Simulation summary

Compound & Space group & Theory & Remark & Energy of formation [eV/atom] & observed \\
\hline
ScRu2P2 (scandium ruthenium phosphide) & No. 139 & TM & - & -0.99 & - \\
MgCd2Cl6 (magnesium cadmium chloride) & No. 12 & DFT (LDA) & - & -1.52 & - \\
Hf4PbSiAs6 & No. 121 & PET-OMat-S (machine-learned potential) & - & -0.55 & - \\
PbZn3TeS3 & Pm & DFT (r2SCAN) & - & -0.68 & - \\
Ta-Mo compound TaMo7 & No. 123 & PET-OMat-S (machine-learned potential) & - & -0.06 & - \\
InAlPSb & No. 17 & DFT (r2SCAN) & - & -0.33 & - \\
InSiTe3 & No. 148 & HSE06+D3(BJ) & - & -0.28 & - \\
NbRu3 & I4/mmm & SevenNet-0 (machine-learned potential) & - & -0.12 & - \\
hafnium tungstate (HfW2O8) & No. 164 & rVV10 & doubtful: it relaxed to a cell whose proportions differ from the given one's by over 8% & -2.65 & - \\
SrGa2 & P6/mmm & OFR2 & - & -0.57 & - \\
W-Co compound WCo & No. 123 & PET-OMat-S (machine-learned potential) & - & 0.05 & - \\
DyMn2O6 (dysprosium manganese oxide) & No. 162 & DFT-PBEsol & not the ground state & -2.18 & - \\
α-diplatinum silicide & - & DFT (LDA) & - & -0.47 & formation enthalpy = -213 kJ/mol (298 K) \\
ordered MgS0.4Te0.6 & No. 119 & PBEsol+D3(BJ) & - & -1.02 & - \\
Sr2CoIrIn4 & Amm2 & hybrid DFT (HSE06) & - & -0.24 & - \\
Ge4SSe2Te & P4mm & PET-MAD-S 1.6 (machine-learned potential) & - & -0.10 & - \\
Hf-Cr-In compound Hf2CrIn & No. 123 & r2SCAN+rVV10 & - & -0.07 & - \\
CuAuZnGeTe4 & No. 82 & DFT (r2SCAN) & - & -0.19 & - \\
Pb6S3Se2Te & No. 156 & r2SCAN+rVV10 & - & -0.50 & - \\
Sr2CaS3 (strontium calcium sulfide) & No. 164 & MACE-MPA-0 (machine-learned potential) & - & -2.15 & - \\
Pb6CdSTe6 & No. 160 & DFT (r2SCAN) & - & -0.51 & - \\
Sr-Ga compound SrGa5 & No. 191 & DFT-PBEsol & - & -0.30 & - \\
Ni-Zn-Al compound NiZnAl & No. 131 & TM & - & -0.25 & - \\
Pb4HgSe3Te2 & No. 160 & optB88-vdW & doubtful: it includes the strain energy of another functional's geometry & -0.40 & - \\
Li2CaOSe & No. 123 & hybrid DFT (HSE06) & - & -1.98 & - \\
TaTiVSi6 (tantalum titanium vanadium silicide) & No. 42 & DFT (LDA) & doubtful: it includes the strain energy of another functional's geometry & -0.46 & - \\
TiNiSb & P4/nmm & DFT-PBEsol & - & -0.48 & - \\
Ta-Cu-Al compound TaCuAl & No. 74 & optB88-vdW & doubtful: it includes the strain energy of another functional's geometry & -0.23 & - \\
PdAgO2 (palladium silver oxide) & No. 53 & DFT (r2SCAN) & - & -0.38 & - \\
Sc2GeO5 & No. 36 & MACE-MPA-0 (machine-learned potential) & - & -2.92 & - \\
Na2ZnSnTe4 (sodium zinc tin telluride) & No. 82 & r2SCAN+rVV10 & - & -0.61 & - \\
BaRuIrGe2 (barium ruthenium iridium germanide) & No. 119 & DFT-PBEsol & - & -0.56 & - \\